DFT results

the aqueous equilibrium [Sb(OH)3] + HF ⇌ [SbF(OH)2(H2O)]; DLPNO-CCSD(T)/CBS//B3LYP-D4 plus ωB97M-V/SMD solvation with no outer waters (remark: not checked against measurements, and ωB97M-V/SMD's mean absolute error on binding constants is 8.1 log units); log K value for the reaction at 25 °C 3.6
aqueous-phase ligand exchange between [RuF(OH)3(H2O)2] and HF yielding [RuF2(OH)2(H2O)2] + H2O; LC-ωPBE-D3(BJ)/SMD//B3LYP-D4 with no outer waters (remark: not checked against measurements, and ωB97M-V/SMD's mean absolute error on binding constants is 8.1 log units); log K value for the reaction at 25 °C 4.8
conversion of [MoO<sub>2</sub>(OH)<sub>2</sub>(H<sub>2</sub>O)] to [MoO<sub>2</sub>F(OH)(H<sub>2</sub>O)<sub>2</sub>] by uptake of one HF molecule in water; r2SCAN-D4/SMD//B3LYP-D4 with no outer waters (remark: not checked against measurements, and ωB97M-V/SMD's mean absolute error on binding constants is 8.1 log units); log K value for the reaction at 25 °C 6.4
ligand-exchange equilibrium [Zr(OH)<sub>2</sub>(H<sub>2</sub>O)<sub>6</sub>]²⁺ + NH<sub>2</sub>OH ⇌ [Zr(NH<sub>2</sub>O)(OH)(H<sub>2</sub>O)<sub>5</sub>]²⁺ + 2 H<sub>2</sub>O in water, ligand, in any protonation state: hydroxylamine; ωB97M-V/SMD//B3LYP-D4 with no outer waters (remark: not checked against measurements, and ωB97M-V/SMD's mean absolute error on binding constants is 8.1 log units); log K value for the reaction at 25 °C 7.3; ΔG° of reaction at 25 °C -41.8 kJ/mol
the aqueous equilibrium [Hf(OH)4(H2O)2] + H2O2 ⇌ [Hf(HO2)(OH)3(H2O)2] + H2O, ligand, in any protonation state: peroxide; PBE0-D3(BJ)/SMD//B3LYP-D4 with 12 explicit outer waters (remark: not checked against measurements, and ωB97M-V/SMD's mean absolute error on binding constants is 1.8 log units); log K value for the reaction at 25 °C 4.5
complexation reaction [Ge(OH)<sub>4</sub>] + C<sub>2</sub>H<sub>6</sub>O<sub>2</sub> ⇌ [Ge(C<sub>2</sub>H<sub>5</sub>O<sub>2</sub>)(OH)<sub>3</sub>] + H<sub>2</sub>O in aqueous medium, ligand, in any protonation state: ethylene glycol; ωB97M-V/SMD//B3LYP-D4 with no outer waters (remark: not checked against measurements, and ωB97M-V/SMD's mean absolute error on binding constants is 8.1 log units); log K value for the reaction at 25 °C -1.6; ΔG° of reaction at 25 °C 9.3 kJ/mol
solution equilibrium [Hf(OH)<sub>6</sub>]^2- + C<sub>3</sub>H<sub>4</sub>O<sub>4</sub> <=> [Hf(C<sub>3</sub>H<sub>2</sub>O<sub>4</sub>)(OH)<sub>4</sub>]^2- + 2 H<sub>2</sub>O with water as the solvent, ligand, in any protonation state: malonate; DLPNO-CCSD(T)/CBS//B3LYP-D4 plus ωB97M-V/SMD solvation with no outer waters (remark: not checked against measurements, and ωB97M-V/SMD's mean absolute error on binding constants is 8.1 log units); log K value for the reaction at 25 °C 21.2
complexation reaction [TaO(OH)<sub>3</sub>(H<sub>2</sub>O)<sub>2</sub>] + H<sub>4</sub>SiO<sub>4</sub> ⇌ [Ta(H<sub>3</sub>SiO<sub>4</sub>)(OH)<sub>4</sub>(H<sub>2</sub>O)] + H<sub>2</sub>O in aqueous medium, ligand, in any protonation state: silicate; r2SCAN-D4/SMD//B3LYP-D4 with no outer waters (remark: not checked against measurements, and ωB97M-V/SMD's mean absolute error on binding constants is 8.1 log units); log K value for the reaction at 25 °C 5.0
reaction [TiO(H<sub>2</sub>O)<sub>5</sub>]²⁺ + C<sub>6</sub>H<sub>6</sub>O<sub>2</sub> ⇌ [Ti(C<sub>6</sub>H<sub>5</sub>O<sub>2</sub>)(OH)(H<sub>2</sub>O)<sub>4</sub>]²⁺ + H<sub>2</sub>O in aqueous solution, ligand, in any protonation state: catecholate; r2SCAN-D4/SMD//B3LYP-D4 with 12 explicit outer waters (remark: not checked against measurements, and ωB97M-V/SMD's mean absolute error on binding constants is 1.8 log units); log K value for the reaction at 25 °C -0.7
conversion of [TiO(OH)<sub>4</sub>]²⁻ and H<sub>3</sub>PO<sub>4</sub> to [Ti(PO<sub>4</sub>)(OH)<sub>3</sub>(H<sub>2</sub>O)]²⁻ and H<sub>2</sub>O in the aqueous phase, ligand, in any protonation state: phosphate; r2SCAN-D4/SMD//B3LYP-D4 with 12 explicit outer waters (remark: not checked against measurements, and ωB97M-V/SMD's mean absolute error on binding constants is 1.8 log units); log K value for the reaction at 25 °C 10.3
complexation reaction [TeO(OH)<sub>2</sub>(H<sub>2</sub>O)<sub>2</sub>] + HF ⇌ [TeF(OH)<sub>3</sub>(H<sub>2</sub>O)] + H<sub>2</sub>O in aqueous medium; ωB97M-V/SMD//B3LYP-D4 with 12 explicit outer waters (remark: not checked against measurements, and ωB97M-V/SMD's mean absolute error on binding constants is 1.8 log units); log K value for the reaction at 25 °C 2.1; ΔG° of reaction at 25 °C -12.0 kJ/mol
conversion of [Sb(OH)<sub>3</sub>] to [Sb(NH<sub>2</sub>OH)(OH)<sub>3</sub>] by uptake of one NH<sub>2</sub>OH molecule in water, ligand, in any protonation state: hydroxylamine; PBE0-D3(BJ)/SMD//B3LYP-D4 with 12 explicit outer waters (remark: not checked against measurements, and ωB97M-V/SMD's mean absolute error on binding constants is 1.8 log units); log K value for the reaction at 25 °C 1.4